Computed values

rev-vdW-DF2 gives HCl* + O* → OH* + Cl* on the Si-terminated IrSi(011) surface (b < a < c) (remark: this method missed its lab check) an E_a relative to separately adsorbed reactants of 0.12 eV. optB88-vdW//rev-vdW-DF2 gives the reaction Hf(N(CH3)2)2(NH2)* + H* → Hf(N(CH3)2)(NH2)* + HN(CH3)2* on Hf/N-terminated HfN(100) (remark: the same calculation in rev-vdW-DF2 missed its lab check; the program warned about an electronic state; a lower minimum lies just before the saddle; only an estimate, as no saddle converged) an E_a relative to separately adsorbed reactants of 1.62 eV.